Calculated properties

Within r2SCAN with semicore states, a Zn atom (bonded to 3 O at 1.86 to 1.87 Å) in InGaZnO4 in a low-density amorphous state at 4.75 g/cm³ (defect-free, quenched sample 1) (remark: such values missed their lab check; a learned potential made the glass) is found to have a C_Q (e²qQ/h) of ⁶⁷Zn of 59.1 MHz.